DFT results

Compound, Case, Theory, Remark, Ground-state charge state in the p-type limit (EF at the Si VBM) [e], Thermodynamically stable charge state for EF at the Si CBM [e]
P on Si's site near the interface of SiO2 on Si(001) (model 3), "d_int = 7.7 Å (in Si, from interface #1)", HSE06 hybrid DFT, one site in one model; shallow levels aren't counted, 1, 0.00